| Crystal | Space group | Theory | E_f [eV per atom] |
|---|---|---|---|
| Hf5C2N3 | R-3m | vdW-DF-C09 | -1.82 |
| GaSb3Se2Te4 | Cm | vdW-DF-cx | -0.21 |